Calculated properties

Task: estimate the HSE12 result for Fe2Ni in P-3m1.
Answer: density of states within about 0.2 eV of the Fermi level 0.217 states/eV per atom, spin polarisation near the Fermi level -4.13 % and largest spin moment on one atom 3.586 μB